Simulation summary

bilayer of H-WSTe (S-W-Te from the bottom) on MoSe2 with its upper layer shifted 5/6 of the cell's long diagonal from AbA AbA stacking, sites lettered from the bottom, anions in capitals, strained to a common lattice, AbA BcB is at 1/3
functional: r²SCAN+rVV10
remark: not checked against measurements
total energy referenced to the AbA BcB-stacked structure: 51.54 meV per unit cell
interlayer spacing d (between the facing atomic planes): 3.513 Å
potential step ΔV (upper minus lower vacuum): 1439.4 mV

adsorbate-free Ir(111), surface Ir atom (bonded to 9 Ir, and to N and Zr of the adsorbate; 0.2 Å above the adsorbate-free surface's top heavy atom; one of 2 alike) beside reacted ZrCp(NMe2)3 (split into C9H17N2Zr (on Ir) and C2H6N (on Ir)), θ = 0.98 nm⁻²
functional: r²SCAN+rVV10
remark: other products may be lower
smallest bond length d(Ir–Ir): 2.68 Å
longest Ir–Ir bond length: 2.84 Å
bond length between surface Ir and adsorbate N: 2.18 Å
bond length between surface Ir and adsorbate Zr: 2.88 Å

Si, substitutional gold atom, lowest formation energy configuration for each q
functional: DD-r²SCAN
remark: the spin is unsure
lowest eigenvalue of the elastic dipole tensor in charge state +1, with the Fermi level at the VBM (positive for lattice expansion): -3.3 eV
elastic dipole tensor, middle principal component, q = +1, E$_{F}$ at VBM, positive if the defect expands the lattice: -3.3 eV
largest elastic dipole eigenvalue at charge +1, Fermi energy at the valence-band maximum (positive if the lattice expands): 11.0 eV

amorphous InGaZnO_x (In/Ga/Zn molar ratio 2/3/1), Ga atom (with a share of the trapped electrons; neighbours O at 1.84, 1.87 and 2.29 Å; nearest metal Ga at 2.48 Å; 1.45 Å from the defect) at an O vacancy (charge 0; the missing O was bonded to 1 In and 2 Ga; nearest metals Ga at 1.4 Å, Ga at 1.7 Å, In at 2.3 Å, Ga at 3.5 Å and Zn at 3.6 Å)
functional: LAK on r²SCAN geometries
remark: such values missed their lab check; a learned potential made the glass
⁷¹Ga NMR quadrupolar coupling parameter C_Q: 40.8 MHz
η$_{Q}$: 0.45

Se-doped wurtzite ZnO (2.08% anion substitution), Zn$_{48}$O$_{47}$Se cell at its equilibrium lattice parameters
functional: HSE
remark: this method missed its lab check
calculated band gap E$_{g}$ (counting any defect levels): 2.16 eV

amorphous InGaZnO_x (In/Ga/Zn molar ratio 4/2/3), O atom (bonded to 3 In and 1 Zn; 3.45 Å from the defect) at interstitial H (charge -1; as a hydroxyl; nearest metals In at 2.6 Å, In at 2.8 Å, Zn at 2.8 Å, In at 2.9 Å and Zn at 3.0 Å)
functional: r²SCAN
remark: such values missed their lab check; a learned potential made the glass; it may ionize in a larger cell; metals trap two of the electrons, and in HSE06 such forms are almost never as stable as charge +1
¹⁷O C_Q: -1.75 MHz
η$_{Q}$: 0.56

Ga$_{2}$O$_{3}$ in the amorphous state, Ga atom (neighbours O at 1.91, 1.98, 2.01, 2.03 and 2.29 Å; nearest metal Ga at 2.81 Å; 1.71 Å from the defect) with the most spin in its sphere at an O vacancy (charge +1; the missing O was bonded to 3 Ga; nearest metals Ga at 1.7 Å, Ga at 2.0 Å, Ga at 2.8 Å, Ga at 3.1 Å and Ga at 3.4 Å)
functional: LAK on r²SCAN geometries
remark: a learned potential made the glass; it may ionize in a larger cell; this form is never the stable one in HSE06
N$_{s}$↑ − N$_{s}$↓ in the atom's PAW sphere: 0.083 electrons
α minus β p-electron population in the atom's PAW sphere: 0.048 electrons
l = 2 spin population in the atom's PAW augmentation sphere: 0.006 electrons

an isolated pair of neutral Ne and Cs atoms, lowest electronic state found
functional: scalar-relativistic r²SCAN
ΔE from the lowest to the next-lowest electronic configuration found at R = 0.9 Å: 0.75 eV
ΔE from the lowest to the next-lowest electronic configuration found at R = 1 Å: 0.78 eV
ΔE from the lowest to the next-lowest electronic configuration found at R = 1.1 Å: 0.81 eV
ΔE from the lowest to the next-lowest electronic configuration found at R = 1.2 Å: 0.87 eV
ΔE from the lowest to the next-lowest electronic configuration found at R = 1.3 Å: 0.93 eV
ΔE from the lowest to the next-lowest electronic configuration found at R = 1.4 Å: 0.98 eV

2H-WS2 (space group P63/mmc), F on S's site
functional: G₀W₀@r²SCAN + r²SCAN+rVV10 relaxation energies
remark: not converged with the cell's size; not checked against measurements
trap level E$_{t}$ − E$_{v}$ (+/0): 0.76 eV
trap level E$_{t}$ − E$_{v}$ (0/−): 1.37 eV

Hf$_{0.5}$Zr$_{0.5}$O$_{2}$ in the tetragonal P42/nmc structure with Ga replacing 18.8% of the cations, charge-balanced by vacancies on 4.69% of the O sites, σ = 0, single SQS configuration, Hf$_{13}$Zr$_{13}$Ga$_{6}$O$_{61}$
functional: HSE06 on r²SCAN+rVV10 geometries
remark: the same calculation in r2SCAN+rVV10 missed its lab check; the tetragonal cell is distorted, and is tetragonal only on average
energy referenced to the polar Pca21 structure: -59.7 meV per formula unit

La-doped polar orthorhombic HfO$_{2}$ (Pca2₁) with La on 6.25% of cation sites and charge-compensating vacancies on 1.56% of O sites, (111)-oriented film at -1% biaxial strain, single Hf$_{30}$La$_{2}$O$_{63}$ special quasirandom structure
functional: DFT-LDA
remark: not checked against measurements
unit-cell parameter a: 5.186 Å
lattice constant b: 4.985 Å
cell length c: 5.035 Å

wurtzite-type AlN with dysprosium substituted on 25% of the cation sites, σ = 0, single SQS configuration, Al$_{36}$Dy$_{12}$N$_{48}$
functional: r²SCAN
static dielectric constant in the c-plane, strain-clamped: 9.79
κ$_{33}$ (static, fixed strain): 12.28

rutile TiO$_{2}$ supercell (8 formula units) with 2 Sc and 2 Sb substituting for Ti atoms, zero-stress geometry in C2/m, lowest-energy atomic arrangement found, directions of the perfect rutile cell, taking a ≤ b
functional: PBEsol on r²SCAN+rVV10 geometries
remark: not checked against measurements
mean Ti Born charge Z* parallel to a: 5.87 e
mean Born effective charge Z*$_{bb}$ of Ti: 5.87 e
mean Ti Born charge Z* parallel to the c axis: 6.55 e
mean Sc Born charge Z* parallel to a: 3.93 e
mean Born effective charge Z*$_{bb}$ of Sc: 3.93 e
mean Sc Born charge Z* parallel to the c axis: 5.15 e

W, substitutional beryllium atom
functional: GGA-PBEsol
remark: this method missed its lab check
relaxation volume ΔV$_{rel}$: -4.6 Å^3
dE_f/dε for biaxial strain in the (110) plane, tension positive: 109 meV/%
strain derivative of the defect formation energy under uniaxial tension along [100]: 42 meV/%

dissociation of VOCl$_{2}$ into VOCl and Cl in the gas phase
functional: r²SCAN-D4//ωB97X-D3(BJ)
remark: not checked against measurements
bond cleavage energy at 0 K: 4.53 eV

baddeleyite-type HfO$_{2}$, interstitial hydrogen complexed with yttrium replacing hafnium, charge 0, C1 symmetry, local vibrational mode: the 2nd highest of 2, a bend or wag of H across its bond to O
functional: HSE06 at r²SCAN's lattice
harmonic vibrational frequency: 934 cm-1

rutile SnO$_{2}$, gallium replacing tin, charge 0, spin 1/2, about C2v symmetry, nucleus: Sn with 6 O at 2.05 to 2.09 Å, 4.84 Å from the atom with the most spin, mean of 4 alike
functional: DD-PBE0 on HSE06 geometries
remark: the isotropic part lacks core polarization
Fermi contact term of the ¹¹⁹Sn hyperfine interaction: 12.3 MHz
axial component b of the tin-119 hyperfine tensor (A∥ = A$_{iso}$ + 2b): -0.68 MHz

gallium nitride GaN, interstitial hydrogen complexed with interstitial hydrogen, q = 0
functional: r²SCAN
remark: such values missed their lab check, which had only other elements
initial-state Ga 2p core-level binding-energy shift relative to the perfect crystal, averaged over 3 atoms 2.1 Å from the defect center: 0.09 eV
initial-state Ga 2p core-level binding-energy shift relative to the perfect crystal, averaged over 3 atoms 2.6 Å from the defect center: 0.09 eV
initial-state Ga 2p core-level binding-energy shift relative to the perfect crystal, averaged over 2 atoms 3.9 Å from the defect center: -0.04 eV

TiO$_{2}$ (anatase, 8 f.u.) with Ti partially replaced by 1 Y and 1 P, lowest-energy configuration found, zero stress, space group Cm, ideal anatase axes with a ≤ b
functional: PBEsol on r²SCAN+rVV10 geometries
remark: not checked against measurements; the anatase cell is partly reconstructed
mean P Born charge Z* parallel to a: 4.28 e
mean Born effective charge Z*$_{bb}$ of P: 5.00 e
mean P Born charge Z* parallel to the c axis: 4.42 e
mean O Born charge Z* parallel to a: -2.85 e
mean Born effective charge Z*$_{bb}$ of O: -2.77 e
mean O Born charge Z* parallel to the c axis: -2.18 e

bimolecular oxidative-addition reaction between PtCl₂(CO)(g) and N₂H₄(g) producing Pt(NH₂)₂Cl₂(CO)(g)
functional: ωB97X-D3(BJ)
remark: spin-contaminated
ΔS‡ (298 K, 1 bar, singlet path, vs. separated reactants): -176.9 J/(mol K)
ZPE(TS) − ΣZPE(isolated reactants) for the singlet path: -3.3 kJ/mol

low-cristobalite SiO$_{2}$ (101) facet terminated by single silanols at 4.9/nm², C atom (in a molecule with no bond to the surface; bonded to 2 H and 2 C; one of 2 alike) of intact adsorbed BuOH, θ = 0.61 nm⁻²
functional: r²SCAN ΔSCF on r²SCAN+rVV10 geometries
remark: not checked against measurements
core-level C 1s binding-energy shift (relative to C bonded to 2 H and 2 C in gaseous BuOH, 1.52 and 1.52 Å from its heavy neighbours): -0.13 eV
initial-state part of the C 1s shift (relative to C bonded to 2 H and 2 C in gaseous BuOH, 1.52 and 1.52 Å from its heavy neighbours): 0.59 eV
final-state (screening) part of the C 1s shift (relative to C bonded to 2 H and 2 C in gaseous BuOH, 1.52 and 1.52 Å from its heavy neighbours): -0.72 eV

gallium arsenide GaAs, interstitial germanium, minimum-energy geometry along the jump path
functional: r²SCAN
remark: this method missed its lab check
relaxation volume ΔV$_{rel}$ of the +2 charge state, Fermi energy at the valence band edge: 23.4 Å^3
relaxation volume in charge state +2 with the Fermi level at the conduction band minimum: 58.8 Å^3

tetragonal (P42/nmc) ZrO2 with Gd on 6.25% of the cation sites, Ti on 3.12% of the cation sites and compensating vacancies on 1.56% of the O sites, stress-free, one quasi-random Zr29Gd2TiO63 cell
functional: DFT-LDA
remark: not checked against measurements; 4f levels left out
calculated band gap E$_{g}$ (counting any defect levels): 3.56 eV

protonolysis channel of the gas-phase TiI₄ + HN(CH₃)₂ reaction leading to Ti(N(CH₃)₂)I3 + HI
functional: ωB97X-D3(BJ)
ΔS‡ (298 K, 1 bar, singlet path, vs. separated reactants): -139.5 J/(mol K)
ZPE(TS) − ΣZPE(isolated reactants) for the singlet path: -13.7 kJ/mol